DFT results

clean (111) surface of copper in comparison with amorphous SiO2 bearing 4.1 OH per square nanometer, initial uptake of tetraisopropoxohafnium after the inhibitor bis(dimethylamino)dimethylsilane (100 Pa; a layer with a one-molecule gap in each cell wherever it stays), precursor pressure of 10 Pa by transition-state theory on optB88-vdW//r²SCAN+rVV10 (no better than guessing on published processes) (remark: r2SCAN+rVV10 missed its lab check on sticking probabilities; first steps on ideal surfaces, not a film's selectivity; one patch of a glass that a learned potential made; the slab has a lower form; this approach missed its lab check on selectivity; uptake on Cu(111) may be too high; uptake on SiO2 may be too high) -> log10 of the Cu(111)/SiO2 uptake rate ratio at 150 °C 0.0